Calculated properties

Task: estimate the MACE-MPA-0 (machine-learned potential) result for tetragonal Fe2MnPt (I4/mmm, tetragonal) (remark: not the ground state; doubtful: it relaxed to a cell whose proportions differ from the given one's by over 8%).
Answer: Hill-averaged shear modulus G_H 76.05 GPa, VRH-averaged elastic modulus E 194.8 GPa, elastic tensor component C11 296.7 GPa, elastic tensor component C12 140.5 GPa, elastic tensor component C13 126.5 GPa and elastic tensor component C33 128.4 GPa

Q: What does SevenNet-0+D3(BJ) (machine-learned potential) give for monoclinic Se4TeZr (P2/m, monoclinic)?
A: The Hill-averaged shear modulus G_H is 8.04 GPa, the VRH-averaged elastic modulus E is 21.63 GPa and the Poisson's ratio from the Hill-averaged bulk and shear moduli is 0.344.

Task: estimate the SevenNet-0 (machine-learned potential) result for tetragonal AgRh2Zn3 (P4/mmm, tetragonal).
Answer: Hill-averaged shear modulus G_H 23.91 GPa, VRH-averaged elastic modulus E 66.94 GPa, elastic tensor component C11 129.5 GPa, elastic tensor component C12 106.9 GPa, elastic tensor component C13 103.3 GPa and elastic tensor component C33 121.7 GPa

Q: What does PET-OMat-S (machine-learned potential) give for monoclinic Al4GaIn5P6Sb4 (Cm, monoclinic)?
A: The Hill-averaged shear modulus G_H is 27.04 GPa, the VRH-averaged elastic modulus E is 69.40 GPa, the highest Gamma-point phonon wavenumber of the calculated cell is 414.8 cm⁻¹, the E_mix (ref. In3Al2P3Sb2 and Ga3Al2P3Sb2, both R3m) is 10.82 meV per atom, the Poisson's ratio from the Hill-averaged bulk and shear moduli is 0.283 and the Vickers hardness (empirical model) is 4.083 GPa.

Q: What does PET-OMat-S (machine-learned potential) give for K2CdGeS4 (I-42m)?
A: The Hill-averaged shear modulus G_H is 11.92 GPa, the VRH-averaged elastic modulus E is 30.66 GPa, the elastic tensor component C11 is 40.43 GPa, the elastic tensor component C12 is 12.93 GPa, the elastic tensor component C13 is 7.71 GPa and the elastic tensor component C33 is 85.50 GPa.

Task: estimate the DFT (PBEsol) result for triclinic GaOPS3 (P1, triclinic).
Answer: Hill-averaged shear modulus G_H 18.40 GPa, VRH-averaged elastic modulus E 44.51 GPa and Poisson's ratio from the Hill-averaged bulk and shear moduli 0.210

Task: estimate the PET-OMat-S (machine-learned potential) result for Sr4Ir4Ga2SiGe (I4mm).
Answer: Hill-averaged shear modulus G_H 32.02 GPa, VRH-averaged elastic modulus E 76.17 GPa, highest Gamma-point phonon wavenumber of the calculated cell 365.9 cm⁻¹, E_mix (ref. Sr2Ir2GaGe and Sr2Ir2GaSi, both P4mm) -0.858 meV per atom, Poisson's ratio from the Hill-averaged bulk and shear moduli 0.189 and longitudinal sound speed in the polycrystalline material 3.251 km s⁻¹

Q: What does PET-OMAD-S (machine-learned potential) give for rhombohedral C5Hf2Nb2Ti (R-3m, rhombohedral)?
A: The Hill-averaged shear modulus G_H is 166.5 GPa, the VRH-averaged elastic modulus E is 409.1 GPa, the elastic tensor component C11 is 461.6 GPa, the elastic tensor component C12 is 136.4 GPa, the elastic tensor component C13 is 156.9 GPa and the elastic tensor component C33 is 437.7 GPa.